formula & case & method & remark & result \\
\hline
zinc-blende BP & - & hybrid DFT (HSE06) & - & on-site force constant of P (in any direction) 24.1 eV/Å² \\
amorphous HfO$_2$ with 6.7 OH/nm² & reaction O-H* + SiMe3(NHSiMe3) → O-SiMe3* + SiMe3(NH2) (SiMe3(NHSiMe3) = hexamethyldisilazane), in-plane cell area 1.19 nm², pressure of the gas 10 Pa & transition-state theory on HSE06-D3(BJ)//r2SCAN+rVV10 & r2SCAN+rVV10 missed its lab check on sticking probabilities; a lower path may exist; one patch of a glass that a learned potential made & log10 of the net rate per site in s⁻¹, ignoring competing reactions (150 °C) -1.9; log10 of the net rate per site in s⁻¹, ignoring competing reactions (250 °C) -2.0; log10 of the net rate per site in s⁻¹, ignoring competing reactions (350 °C) -2.2; log10 of the net rate per site in s⁻¹, ignoring competing reactions (450 °C) -2.3 \\
OH⁻-induced splitting of the Si–N bond of the water-solvated silicon nitride cluster Si(OH)$_3$-NH$_2$ & explicit solvation by 3 further H2O, 1 mol dm⁻³ etchant, by an associative mechanism & ωB97M-V/SMD//B3LYP-D4 & this method missed its lab check; ωB97M-V's Si-N barriers are far below those from measured etch rates & Gibbs energy barrier at 25 °C (largest rise from the reactants or any minimum reached first) 46.8 kJ/mol; log10 of the Eyring rate per bond in s⁻¹ (25 °C, 1 mol/L of etchant) 4.6; log10 of the second-order Eyring rate constant per bond in L mol⁻¹ s⁻¹ (25 °C, dilute limit) 5.5 \\
O vacancy near the interface of SiO$_2$ on the polar faces of GaN & amorphous SiO$_2$ on GaN(0001) (Ga face), interface no. 1, 3.6 Å from the interface into the SiO$_2$, site with 2 Si nearest neighbours & TASK & one site in one model; a metastable level in HSE06; a nearby site is lower; a lower state of another sort isn't counted; the same calculation in HSE06 missed its lab check & transition level above valence band of GaN (+1/0) 1.59 eV \\
Al(C$_2$H$_5$)$_3$Br* → Al(C$_2$H$_5$)$_3$* + Br* on the Al-terminated Al$_3$Ta(110) surface & - & optB88-vdW//rev-vdW-DF2 & this method puts whole depositions too far uphill & reaction energy (each species adsorbed separately) -0.21 eV \\
indium gallium oxide (amorphous, 3 In per 1 Ga) & O atom (bonded to 4 In at 2.10 to 2.30 Å), pristine, quenched model 3 & LAK on r2SCAN geometries & such values missed their lab check; a learned potential made the glass & quadrupole coupling C_Q of ¹⁷O 2.53 MHz \\
amorphous Ga$_2$O$_3$ & O atom (bonded to 3 Ga; 2.84 Å from the defect) at interstitial H (charge -1; as a hydroxyl; nearest metals Ga at 2.2 Å, Ga at 2.7 Å, Ga at 3.0 Å, Ga at 3.2 Å and Ga at 3.3 Å) & HSE06 on r2SCAN geometries & such values missed their lab check; a learned potential made the glass; metals trap two of the electrons, and in HSE06 such forms are almost never as stable as charge +1; includes a lasting rearrangement of the glass & quadrupole coupling C_Q of ¹⁷O 6.13 MHz \\
wurtzite-type ZnO containing La at 8.33% of cation sites and charge-balancing cation vacancies at 4.17% of cation sites & zero stress, single Zn$_{42}$La$_4$O$_{48}$ SQS, monodomain state & DFT (LDA) & the same calculation in r2SCAN+rVV10 missed its lab check & piezoelectric constant d33 11.7 pm/V; piezoelectric constant d31 -5.7 pm/V; piezoelectric constant d15 -10.2 pm/V; piezoelectric constant d33,f of a clamped film (along c) 6.16 pm/V \\
amorphous Ga-Zn oxide (Ga:Zn = 1:2) & Zn atom (bonded to 4 O at 1.98 to 2.22 Å), defect-free, quenched sample 1 & LAK on r2SCAN geometries & such values missed their lab check; a learned potential made the glass & quadrupole coupling C_Q of ⁶⁷Zn 32.0 MHz \\
CHC* on Al/Co-terminated CoAl(110) & - & r2SCAN+rVV10//rev-vdW-DF2 & the same calculation in rev-vdW-DF2 missed its lab check; the slab's lower magnetic state isn't used & formation energy (against CH4(g) and H2(g)) 2.58 eV \\
InGaZnO4 (R3m) with W on 11.1% of the Ga sites (1.4×10²¹ cm⁻³) & crystal with Ga and Zn in separate layers, periodic array of neutral dopants, at the undoped r2SCAN lattice, site symmetry m, no spin-orbit coupling & HSE06 on r2SCAN geometries & not checked against measurements; another form is close in energy, and other methods may prefer it & dopant scattering potential for electrons (rms matrix element times cell volume, between states 0.73 Å⁻¹ apart and 1.51 eV from the band edge) 51 eV Å³ \\
atomic N on the mixed Al/Rh-terminated RhAl(110) surface & - & rev-vdW-DF2 & this method missed its lab check & formation energy (against NH3(g) and H2(g)) 0.89 eV \\